Computed values

With RPBE ΔSCF on r2SCAN+rVV10 geometries, we obtain for a surface Co atom (bonded to H and 9 Co; level with the adsorbate-free surface's top heavy atom; one of 2 alike) beside reacted SiH4 (split into SiH3 (on Co) and H (on Co)) on bare Co(0001) (coverage 1.19 per nm²) (remark: its lab check passed, but had no case like this; its calibration, in a metal, may not carry over; other products may be lower; about the mean of a spin-split line) a Co 2p3/2 binding energy (referenced to the Fermi level, calibrated to one measured line) of 778.15 eV.
Calculations on a surface Co atom (bonded to 7 Si, and to S of the adsorbate; 0.3 Å below the adsorbate-free surface's top heavy atom) beside intact adsorbed H2S on bare CoSi2(111), ending in a Si-Co-Si trilayer (coverage 0.91 per nm²) with r2SCAN ΔSCF on r2SCAN+rVV10 geometries (remark: its lab check passed, but had no case like this; its calibration, in a metal, may not carry over; at best metastable, as a reacted form is lower) yield a Co 2p3/2 binding energy (referenced to the Fermi level, calibrated to one measured line) of 778.39 eV.